DFT results

Q: What does RPBE give for rhombohedral Ti$_5$Pt$_5$Ge$_3$Si$_2$ (No. 160) (remark: doubtful: it includes the strain energy of another functional's geometry)?
A: The formation energy is -0.9 eV per atom.